Computed values

Crystal  Symmetry  Case  Theory  Remark  Result
MoPt5 intermetallic  Cmmm  in the unit cell of FePt5  DFT-r2SCAN  -  frequency of the lowest Γ-point optical mode (negative values denote imaginary frequencies) 100.1 cm-1
TiAl3-type TaNi3  -  -1.2% biaxial strain parallel to (100)  EAM (force field)  -  frequency of the lowest Γ-point optical mode (negative values denote imaginary frequencies) 177.1 cm-1
calcium cadmium phosphide (CaCd5P4)  P-3m1  -  PET-OMat-S (machine-learned potential)  without LO-TO splitting  highest optical phonon frequency at Γ 254 cm-1
L10 IrMn  P4/mmm  +1.5% uniaxial strain along [001]  DFT-r2SCAN  -  near-Fermi-level density of states (DOS, window half-width ≈ 0.4 eV) 1.126 states/eV per atom; highest zone-center phonon frequency of the computed cell 244.4 cm-1; largest local magnetic moment (spin contribution) 3.465 μ_B; strain energy 1.645 meV/atom; uniaxial normal stress (compression negative) 2.252 GPa